First-principles data

## CaMgSnS4 (calcium magnesium tin sulfide) in Pmc2_1
r²SCAN+rVV10 results
net magnetic moment μ: 0.00 Bohr magnetons per atom

## KAg23YNi7F48 in P-1
r²SCAN+U results
net magnetic moment μ: 0.09 Bohr magnetons per atom